{"compound": "Nb4Rh3Pt2", "space_group": "C2/m, no. 12", "method": "r2SCAN", "electronic density of states N(EF) with SO coupling [per eV per atom]": 0.82, "cohesive energy with SOC [eV per atom]": 6.27}
{"compound": "Co2AsTe", "space_group": "P-6m2, no. 187", "method": "r2SCAN", "electronic density of states N(EF) with SO coupling [per eV per atom]": 0.52}
{"compound": "Fe2Rh5Pt", "space_group": "I4/mmm, no. 139", "method": "r2SCAN", "electronic density of states N(EF) with SO coupling [per eV per atom]": 0.73, "cohesive energy with SOC [eV per atom]": 5.23}
{"compound": "Hf2MnCo", "space_group": "P4/mmm, no. 123", "method": "r2SCAN", "electronic density of states N(EF) with SO coupling [per eV per atom]": 0.46, "cohesive energy with SOC [eV per atom]": 5.20}